Computed values

PBEsol run on one molybdenum adatom on a 1×1 commensurate copper overlayer two atomic layers thick on Pt(111) (remark: the same calculation in r2SCAN+rVV10 missed its lab check on metal adatoms; functionals disagree on its spin; the added element's arrangement is assumed; one such structure, met by chance) finished: adsorption energy from the free atom, once it has entered or rearranged the surface = -4.417 eV